crystal  space group  functional  result
AgBi2Ca3Sn3  P-62m  r2SCAN+rVV10  zz component of the Sn electric-field-gradient tensor in its principal axis system -12.3 ×10²¹ V/m²; η of the EFG at Sn 0.73; zz component of the Bi electric-field-gradient tensor in its principal axis system -63.6 ×10²¹ V/m²; η of the EFG at Bi 0.00; Bi quadrupolar coupling constant CQ (absolute value) 649 MHz; maximum bismuth nuclear quadrupole resonance (NQR) frequency 108 MHz
Cu5MnPd6  Cmmm  r²SCAN  zz component of the Mn electric-field-gradient tensor in its principal axis system 0.14 ×10²¹ V/m²; η of the EFG at Mn 0.24; Mn quadrupolar coupling constant CQ (absolute value) 1.12 MHz; maximum manganese nuclear quadrupole resonance (NQR) frequency 0.332 MHz